Computed values

compound  case  method  remark  optical effective mass along a (undoped host with as many electrons in rigid bands) [m_e]  optical effective mass along b (undoped host with as many electrons in rigid bands) [m_e]  optical effective mass along c (undoped host with as many electrons in rigid bands) [m_e]
MgZnO$_2$:Sb (Pmc2₁, No. 26) with Sb substituting for 3.12% of the Zn (6.6×10²⁰ cm⁻³)  ordered alloy, charge-neutral dopants repeated periodically, cell at the pristine-host r2SCAN lattice, dopant site symmetry m (Cs), spin-orbit omitted  TASK on r2SCAN geometries  the same calculation in HSE06 missed its lab check; another form is close in energy, and other methods may prefer it  0.446  0.473  0.458